Calculated properties

Task: estimate the HSE06 result for MgCd4TeS4 (space group Imm2).
Answer: calculated energy gap 1.75 eV

Q: What does RS-DDH give for rhombohedral BiSc2LiO6 (space group R3)?
A: The calculated energy gap is 3.98 eV.